Computed values

With PBE, we obtain for the (110) surface of CsKSnCl6 [F-43m] (14.9 Å film) a surface energy σ of 0.06 J m⁻².
Calculations on the (100) intermetallic YMnAl surface [P4/nmm] (film thickness 6.3 Å) with LDA (remark: doubtful: it includes the strain energy of another functional's geometry) yield a surface energy σ of 1.62 J m⁻².
Calculations on a (110)-oriented surface of lithium strontium nitride Li$_{4}$SrN$_{2}$ [I4$_{1}$/amd] (film thickness 5.4 Å) with PBEsol yield a surface energy σ of 1.18 J m⁻².
With r²SCAN, we obtain for a (001)-oriented surface of scandium gallium oxide ScGaO$_{3}$ [Pnma] (film thickness 7.5 Å) a surface energy σ of 1.67 J m⁻².
Calculations on the (010) In$_{3}$Al$_{2}$NAs$_{4}$ surface [R3m] (film thickness 6.0 Å) with PET-OMAD-S (machine-learned potential) yield a surface energy σ of 0.60 J m⁻².
Calculations on a (11-20)-oriented surface of SiC (silicon carbide) [R-3m] (film thickness 6.2 Å) with PBE yield a surface energy σ of 2.35 J m⁻². In the lab, SiC (hexagonal, P63mc) shows a mean surface energy of 3 J/m².
With LDA, we obtain for the (11-20) intermetallic CoRu surface [R-3m] (film thickness 5.2 Å) (remark: doubtful: it includes the strain energy of another functional's geometry) a surface energy σ of 3.44 J m⁻².
Calculations on a (010)-oriented surface of magnesium cadmium zinc telluride MgCd$_{2}$Zn$_{2}$Te$_{5}$ [Imm2] (film thickness 8.9 Å) with SevenNet-l3i5 (machine-learned potential) yield a surface energy σ of 0.20 J m⁻².
Calculations on the (10-11) hexagonal GST124 surface (film thickness 3.7 Å) with PBEsol (remark: doubtful: it includes the strain energy of another functional's geometry) yield a surface energy σ of 0.46 J m⁻².
Calculations on a (001)-oriented surface of tungsten molybdenum silicide WMoSi$_{4}$ [I4$_{1}$/amd] (film thickness 7.8 Å) with MACE-MPA-0 (machine-learned potential) yield a surface energy σ of 2.32 J m⁻².
Calculations on a (11-20)-oriented surface of tungsten molybdenum carbide WMo$_{2}$C$_{3}$ [P-6m2] (film thickness 4.3 Å) with MACE-MPA-0 (machine-learned potential) yield a surface energy σ of 3.37 J m⁻².
With PET-MAD-S 1.6 (machine-learned potential), we obtain for the (11-20) Hf$_{2}$Ti$_{2}$CN$_{3}$ surface [R-3m] (film thickness 6.3 Å) a surface energy σ of 3.16 J m⁻².
With PBEsol, we obtain for a (010)-oriented surface of barium lanthanum tantalum oxide Ba$_{2}$LaTaO$_{6}$ [C2/m] (film thickness 6.0 Å) a surface energy σ of 0.97 J m⁻².
Calculations on the (11-20) surface of ZrTi2NbN4 [R3m] (7.7 Å film) with PBEsol yield a surface energy σ of 2.78 J m⁻².
Calculations on the (100) surface of CrB-type ScSi [Cmcm] (7.9 Å film) with PBEsol yield a surface energy σ of 2.06 J m⁻².
With PBEsol, we obtain for a (010)-oriented surface of strontium arsenide Sr$_{3}$As$_{4}$ [Fdd2] (film thickness 8.9 Å) a surface energy σ of 0.55 J m⁻².
Calculations on the (0001) intermetallic Mn$_{3}$Ir surface [P6$_{3}$/mmc] (film thickness 7.9 Å) with LDA (remark: doubtful) yield a surface energy σ of 3.22 J m⁻².
With PBE, we obtain for the (100) surface of RuNiSi4 [C2/m] (6.3 Å film) a surface energy σ of 1.18 J m⁻².
With PBE, we obtain for a (10-10)-oriented surface of hafnium titanium carbide HfTi$_{2}$C$_{3}$ [P-3m1] (film thickness 8.2 Å) a surface energy σ of 3.98 J m⁻².
Calculations on the (11-20) intermetallic CaMg$_{2}$Bi$_{2}$ surface [P-3m1] (film thickness 9.5 Å) with PET-MAD-S 1.6 (machine-learned potential) yield a surface energy σ of 0.62 J m⁻².
With PBE, we obtain for a (001)-oriented surface of FeSb$_{2}$ (iron diantimonide) [Pnnm] (film thickness 7.8 Å) (remark: doubtful) a surface energy σ of 1.06 J m⁻².
With PBEsol, we obtain for the (10-10) surface of Ti2Ga [P63/mmc] (7.8 Å film) a surface energy σ of 2.34 J m⁻².
With PBEsol, we obtain for the (110) CsCl-type SrCd surface (film thickness 14.0 Å) a surface energy σ of 0.59 J m⁻².
Calculations on a (11-20)-oriented surface of indium gallium arsenide InGa$_{2}$As$_{3}$ [P3m1] (film thickness 8.4 Å) with PBE yield a surface energy σ of 0.47 J m⁻².
With PBEsol, we obtain for the (11-20) WC-type vanadium nitride surface (film thickness 4.1 Å) a surface energy σ of 3.68 J m⁻².
Calculations on a (001)-oriented surface of SrSi$_{2}$ (strontium disilicide) [P4$_{1}$32] (film thickness 8.1 Å) with PBE (remark: doubtful: it includes the strain energy of another functional's geometry) yield a surface energy σ of 0.88 J m⁻².
Calculations on the (10-10) Zr$_{3}$Te$_{2}$S surface [R32] (film thickness 3.7 Å) with PBE yield a surface energy σ of 0.84 J m⁻².
Calculations on the (100) surface of TaV [Cmmm] (4.8 Å film) with PBE yield a surface energy σ of 2.37 J m⁻².
With MACE-MPA-0 (machine-learned potential), we obtain for the (001) Ni$_{2}$GeSi surface [P2$_{1}$/m] (film thickness 11.3 Å) a surface energy σ of 1.30 J m⁻².
With PBEsol, we obtain for a (100)-oriented surface of K2PbPCl [Cmmm] (film thickness 9.8 Å) (remark: doubtful: it includes the strain energy of another functional's geometry) a surface energy σ of 0.11 J m⁻².
With PBEsol, we obtain for the (010) surface of Li2PdO2 [Immm] (7.6 Å film) (remark: doubtful: it includes the strain energy of another functional's geometry) a surface energy σ of 0.68 J m⁻².
Calculations on the (001) intermetallic PtCu$_{2}$ surface [P2$_{1}$/m] (film thickness 12.8 Å) with PBEsol yield a surface energy σ of 1.54 J m⁻².